Computed values

zincite (ZnO), S_O-Na_Zn, q = +1 by DFT (r2SCAN) -> Bader charge of Zn (mean over 2 atoms 3.4 Å from the defect's centre) 1.24 e, Bader charge of Zn (one atom 3.6 Å from the defect's centre) 1.25 e, Bader charge of Zn (one atom 3.7 Å from the defect's centre) 1.19 e, Bader charge of O (one atom 3.7 Å from the defect's centre) -1.28 e, Bader charge of O (one atom 3.8 Å from the defect's centre) -1.27 e, Bader charge of O (one atom 3.9 Å from the defect's centre) -1.28 e